First-principles data

According to PBEsol, ZrHf2TaN4 (P2/m) (on the lattice of ZrTi2TaN4) has a calculated band gap of 0.0 eV.
According to GLLB-SC, trigonal Li2H6PtO6 (P-3, No. 147) ((0001) in-plane biaxial strain of -2.25%) has a calculated band gap of 4.4 eV.
According to HISS, rhombohedral MgO (R3m, No. 160) has a calculated band gap of 6.3 eV. In the lab, MgO (rock-salt, Fm-3m) shows a band gap of 7.8 eV (approximate).
According to HSE06, triclinic Cu2HgBr2ClI (P1, No. 1) has a calculated band gap of 1.8 eV.
According to HSE06, monoclinic Mg3Zn3S2Te3Se (Cm, No. 8) (uniaxial [010] strain of +2%, laterally clamped) has a calculated band gap of 2.5 eV.
At the HSE06 level, Al2GeS (I-42d) (-1.5% biaxial strain in the (110) plane, other dimensions held) shows a calculated band gap of 1.7 eV.
At the LDA+U level, tetragonal LiZn2GaO4 (I-42m, No. 121) shows a calculated band gap of 1.8 eV.
According to GW (G0W0@r²SCAN), Ba2SrY4O9 (R3) has a calculated band gap of 5.0 eV.